r2SCAN molecular dynamics predicts that one impact of a neutral 15 eV He atom on bare W(100) (incident along the normal, on a line that passes 1.18 Å from W at the top and 1.79 Å from W at the top, slab at 0 K) (remark: one trajectory, not a mean) has a He projectile depth at deepest penetration (from the topmost host atom, positive downward) of 0.51 angstrom, a nearest approach of the impinging particle to any tungsten atom of 1.33 angstrom and a maximum recoil energy E_r,max of W slab atoms of 0.45 eV.

r2SCAN molecular dynamics gives one impact of a neutral 25 eV He atom on bare Si(100), with buckled dimers (p(2×2)) (incident along the normal, on a line that passes 1.79 Å from Si at the top and 0.84 Å from Si 1.4 Å below the top, slab at 0 K) (remark: one trajectory, not a mean) a He projectile depth at deepest penetration (from the topmost host atom, positive downward) of 7.81 angstrom, a nearest approach of the impinging particle to any silicon atom of 0.98 angstrom and a maximum recoil energy E_r,max of Si slab atoms of 3.42 eV.

r2SCAN molecular dynamics gives one impact of a neutral 25 eV He atom on adsorbate-free monoclinic HfO2(-111) (incident along the normal, aimed at a point 0.1 Å from the highest Hf atom, on a line that passes 1.69 Å from O at the top and 0.10 Å from Hf 0.9 Å below the top, slab at 0 K) (remark: one trajectory, not a mean) a He projectile depth at deepest penetration (from the topmost host atom, positive downward) of -0.10 angstrom, a nearest approach of the impinging particle to any hafnium atom of 1.01 angstrom, a nearest approach of the impinging particle to any oxygen atom of 1.73 angstrom, a maximum recoil energy E_r,max of O slab atoms of 0.19 eV and a maximum recoil energy E_r,max of Hf slab atoms of 2.01 eV.